[MACE-MPA-0 (machine-learned potential)] Li7Ag2 (P-31m): volume = 17.8 Å^3/atom
[HSE06] WGe2 (I4/mmm): volume = 14.9 Å^3/atom
[r2SCAN] Ag3HfF7 (Cm), +2.4% uniaxial strain along [100]: volume = 14.3 Å^3/atom
[SevenNet-l3i5 (machine-learned potential)] Nb₂V₂PdIn (Cmm2, No. 35), under uniaxial strain of -2.4% in the [010] direction (remark: doubtful: it relaxed to a cell whose proportions differ from the given one's by over 8%): volume = 16.6 Å^3/atom
[PBEsol] Mn₄FeRu₃Ni₄Ga₄ (P-43m, No. 215), under uniaxial strain of +1.5% in the [111] direction: volume = 12.3 Å^3/atom
[MACE-MPA-0 (machine-learned potential)] Fe2Co3Pd2 (C2/m): volume = 12.8 Å^3/atom
[HSE06] Cs2CoSeSF (Cm), -1% uniaxial strain along [11-20]: volume = 23.1 Å^3/atom
[PBEsol] Ba₂NiPtO₆ (P3m1, No. 156): volume = 14.1 Å^3/atom